NH2/NH-terminated amorphous Si3N4 (4.3 NH2/nm², 4.3 NH/nm²), reaction [C11H19O2]* + MoCl5 → Cl* + [C11H19O2]MoCl4 at a full inhibitor layer of 2,2,6,6-tetramethyl-3,5-heptanedione (enol) (bound by Hthd + NH2* → C11H19O2* + NH3; 1.7 per nm²), less one molecule per cell,, 1.16 nm² cell, gas at 10 Pa; transition-state theory on HSE06-D3(BJ)//r2SCAN+rVV10 (remark: not checked against measurements; a higher saddle may lie on the way; from a constrained structure, not a true saddle; its edge-sharing tetrahedra may be unusually reactive; its electronic state is in doubt; one patch of a glass that a learned potential made; the adsorbed precursor is ionized, so this holds only at about one per cell; the reference layer relaxed to a lower form; the slab has a lower form; with estimated vibrations); log10 of the net turnover frequency in s⁻¹ at 250 °C, neglecting competing reactions: -29.5; log10 of the net turnover frequency in s⁻¹ at 400 °C, neglecting competing reactions: -23.4; log10 of the net turnover frequency in s⁻¹ at 550 °C, neglecting competing reactions: -19.5
OH-terminated amorphous TiO2 (4.1 OH nm⁻²), reaction O-H* + Ru(EtCp)2 → O-Ru(EtCp)* + EtCpH (Ru(EtCp)2 = bis(ethylcyclopentadienyl)ruthenium) at a full inhibitor layer of butylphosphonic acid (bound by BuPO3H2 + OH* → PC4H10O3* + H2O; 3.4 per nm²), 1.46 nm² cell, gas at 10 Pa; transition-state theory on r2SCAN+rVV10 (remark: not checked against measurements; from a constrained structure, not a true saddle; its electronic state is in doubt; one patch of a glass that a learned potential made; the final products' energy is unknown; with estimated vibrations); log10 of the net turnover frequency in s⁻¹ at 150 °C, neglecting competing reactions: -95.8; log10 of the net turnover frequency in s⁻¹ at 250 °C, neglecting competing reactions: -77.8; log10 of the net turnover frequency in s⁻¹ at 350 °C, neglecting competing reactions: -65.6
hydroxylated monoclinic ZrO2(-111), with 4.5 bridging OH per nm², reaction O-H* + Ru(EtCp)2 → O-Ru(EtCp)* + EtCpH (Ru(EtCp)2 = bis(ethylcyclopentadienyl)ruthenium) at a full inhibitor layer of 3-hexyne (bound by hexyne + H* → C6H11*; 3.0 per nm²), 1.33 nm² cell, gas at 10 Pa; transition-state theory on r2SCAN+rVV10 (remark: not checked against measurements; from a constrained structure, not a true saddle; the final products' energy is unknown; with estimated vibrations); log10 of the net turnover frequency in s⁻¹ at 150 °C, neglecting competing reactions: -61.4; log10 of the net turnover frequency in s⁻¹ at 250 °C, neglecting competing reactions: -50.1; log10 of the net turnover frequency in s⁻¹ at 350 °C, neglecting competing reactions: -42.3
bare Ru(0001), reaction Ru(chd)(CO)3 → Ru(chd)(CO)2* + CO* (Ru(chd)(CO)3 = tricarbonyl(1,3-cyclohexadiene)ruthenium) at a full inhibitor layer of (dimethylamino)trimethylsilane (bound by SiMe3(NMe2) → SiC5H14N* + ½ H2; 1.9 per nm²), less one molecule per cell,, 1.57 nm² cell, gas at 10 Pa; transition-state theory on r2SCAN+rVV10 (remark: not checked against measurements; the inhibitors move aside, over an unknown barrier; with estimated vibrations); log10 of the net turnover frequency in s⁻¹ at 150 °C, neglecting competing reactions: 4.2; log10 of the net turnover frequency in s⁻¹ at 250 °C, neglecting competing reactions: 4.1; log10 of the net turnover frequency in s⁻¹ at 350 °C, neglecting competing reactions: 4.1
clean W(110), reaction CHO2* → H* + CO2 at a full inhibitor layer of HCOOH (bound by HCOOH → CHO2* + ½ H2; 7.4 per nm²), 1.48 nm² cell; transition-state theory on r2SCAN+rVV10 (remark: this method missed its lab check on layers' densities and losses; a higher saddle may lie on the way; the loss may only thin the layer); log10 of the net turnover frequency in s⁻¹ at 150 °C, neglecting competing reactions: -4.2; log10 of the net turnover frequency in s⁻¹ at 250 °C, neglecting competing reactions: -0.4; log10 of the net turnover frequency in s⁻¹ at 350 °C, neglecting competing reactions: 2.0; log10 of the net turnover frequency in s⁻¹ at 450 °C, neglecting competing reactions: 3.6
OH-terminated amorphous Al2O3 (7.2 OH nm⁻²), reaction O-H* + BuCHCH2 → O-(BuCHCH2·H)* (BuCHCH2 = 1-hexene), 1.11 nm² cell, gas at 10 Pa; transition-state theory on r2SCAN+rVV10 (remark: this method missed its lab check on sticking probabilities; one patch of a glass that a learned potential made; the product can fall back, so it assumes a further step that takes 1 s; the slab has a lower form); log10 of the net turnover frequency in s⁻¹ at 150 °C, neglecting competing reactions: -10.6; log10 of the net turnover frequency in s⁻¹ at 250 °C, neglecting competing reactions: -9.0; log10 of the net turnover frequency in s⁻¹ at 350 °C, neglecting competing reactions: -8.4; log10 of the net turnover frequency in s⁻¹ at 450 °C, neglecting competing reactions: -9.3
OH-terminated amorphous SiO2 (4.1 OH nm⁻²), reaction O-[C3H9Si]* + MoO2Cl2 → O-MoO2Cl* + [C3H9Si]Cl at a full inhibitor layer of (diethylamino)trimethylsilane (bound by SiMe3(NEt2) + H* → SiC3H9* + C4H11N; 2.8 per nm²), less one molecule per cell,, 1.45 nm² cell, gas at 10 Pa; transition-state theory on rev-vdW-DF2//r2SCAN+rVV10 (remark: not checked against measurements; one patch of a glass that a learned potential made; the slab has a lower form; with estimated vibrations); log10 of the net turnover frequency in s⁻¹ at 250 °C, neglecting competing reactions: -11.4; log10 of the net turnover frequency in s⁻¹ at 400 °C, neglecting competing reactions: -8.9; log10 of the net turnover frequency in s⁻¹ at 550 °C, neglecting competing reactions: -7.3
H-passivated Si(100)-2×1 with each dimer atom bonded to one H, reaction Ge2H6 → GeH2(GeH3)* + H* (opening one of the surface's Si-Si bonds), 1.18 nm² cell, gas at 10 Pa; transition-state theory on rev-vdW-DF2//r2SCAN+rVV10 (remark: this method missed its lab check on sticking probabilities); log10 of the net turnover frequency in s⁻¹ at 150 °C, neglecting competing reactions: -20.1; log10 of the net turnover frequency in s⁻¹ at 250 °C, neglecting competing reactions: -16.1; log10 of the net turnover frequency in s⁻¹ at 350 °C, neglecting competing reactions: -13.4; log10 of the net turnover frequency in s⁻¹ at 450 °C, neglecting competing reactions: -11.3
OH-terminated amorphous HfO2 (6.7 OH nm⁻²), reaction MoO2Cl2 → MoO2Cl* + Cl* at a full inhibitor layer of aniline (bound by aniline + OH* → C6H6N* + H2O; 4.2 per nm²), 1.19 nm² cell, gas at 10 Pa; transition-state theory on r2SCAN+rVV10 (remark: not checked against measurements; an unconfirmed saddle; in the adsorbed product the ligand only bridges to the surface; one patch of a glass that a learned potential made; the product can fall back, so it assumes a further step that takes 1 s; with estimated vibrations); log10 of the net turnover frequency in s⁻¹ at 250 °C, neglecting competing reactions: -16.3; log10 of the net turnover frequency in s⁻¹ at 400 °C, neglecting competing reactions: -15.7; log10 of the net turnover frequency in s⁻¹ at 550 °C, neglecting competing reactions: -15.3
clean Mo(110), reaction C4H9S* + H2O → BuSH + OH* at a full inhibitor layer of butanethiol (bound by BuSH → C4H9S* + ½ H2; 5.9 per nm²), 1.54 nm² cell, gas at 10 Pa; transition-state theory on rev-vdW-DF2//r2SCAN+rVV10 (remark: r2SCAN+rVV10 missed its lab check on layers' densities and losses; a higher saddle may lie on the way; the loss may only thin the layer); log10 of the net turnover frequency in s⁻¹ at 150 °C, neglecting competing reactions: -10.4; log10 of the net turnover frequency in s⁻¹ at 250 °C, neglecting competing reactions: -7.1; log10 of the net turnover frequency in s⁻¹ at 350 °C, neglecting competing reactions: -4.9; log10 of the net turnover frequency in s⁻¹ at 450 °C, neglecting competing reactions: -3.4
clean Cu(111), reaction SiH(NMe2)3 → SiH(NMe2)2* + NMe2* (SiH(NMe2)3 = tris(dimethylamino)silane), 0.88 nm² cell, gas at 10 Pa; transition-state theory on rev-vdW-DF2//r2SCAN+rVV10 (remark: this method missed its lab check on sticking probabilities; the product can fall back, so it assumes a further step that takes 1 s; with estimated vibrations); log10 of the net turnover frequency in s⁻¹ at 150 °C, neglecting competing reactions: -11.2; log10 of the net turnover frequency in s⁻¹ at 250 °C, neglecting competing reactions: -12.1; log10 of the net turnover frequency in s⁻¹ at 350 °C, neglecting competing reactions: -12.7; log10 of the net turnover frequency in s⁻¹ at 450 °C, neglecting competing reactions: -13.1
hydrogen-passivated Si0.5Ge0.5(100)-(2×1) surface with a single H on every dimer atom, reaction Ge-H* + HfCl4 → Ge-HfCl3* + HCl, 1.22 nm² cell, gas at 10 Pa; transition-state theory on rev-vdW-DF2//r2SCAN+rVV10 (remark: this method missed its lab check on sticking probabilities; one random arrangement of the alloy; with estimated vibrations); log10 of the net turnover frequency in s⁻¹ at 150 °C, neglecting competing reactions: -11.0; log10 of the net turnover frequency in s⁻¹ at 250 °C, neglecting competing reactions: -8.8; log10 of the net turnover frequency in s⁻¹ at 350 °C, neglecting competing reactions: -7.3; log10 of the net turnover frequency in s⁻¹ at 450 °C, neglecting competing reactions: -6.1
Cu2O(100) with bridging OH at an areal density of 5.6/nm², standing in for copper's native oxide, reaction C6H11O* + H2 → C6H12O + H* at a full inhibitor layer of 3-hexyne (bound by hexyne + H* → C6H11*; 2.8 per nm²), 1.43 nm² cell, gas at 10 Pa; transition-state theory on HSE06-D3(BJ)//r2SCAN+rVV10 (remark: r2SCAN+rVV10 missed its lab check on layers' densities and losses; an unconfirmed saddle; with estimated vibrations); log10 of the net turnover frequency in s⁻¹ at 150 °C, neglecting competing reactions: -8.5; log10 of the net turnover frequency in s⁻¹ at 250 °C, neglecting competing reactions: -6.1; log10 of the net turnover frequency in s⁻¹ at 350 °C, neglecting competing reactions: -4.5; log10 of the net turnover frequency in s⁻¹ at 450 °C, neglecting competing reactions: -3.3
bare TiN(100) slab, reaction Si2Cl6 → SiCl3* + SiCl3*, 1.16 nm² cell, gas at 10 Pa; transition-state theory on optB88-vdW//r2SCAN+rVV10 (remark: r2SCAN+rVV10 missed its lab check on sticking probabilities; the adsorbed molecule has a nearly broken bond; the product can fall back, so it assumes a further step that takes 1 s; with estimated vibrations); log10 of the net turnover frequency in s⁻¹ at 150 °C, neglecting competing reactions: 0.5; log10 of the net turnover frequency in s⁻¹ at 250 °C, neglecting competing reactions: 0.3; log10 of the net turnover frequency in s⁻¹ at 350 °C, neglecting competing reactions: 0.2; log10 of the net turnover frequency in s⁻¹ at 450 °C, neglecting competing reactions: 0.2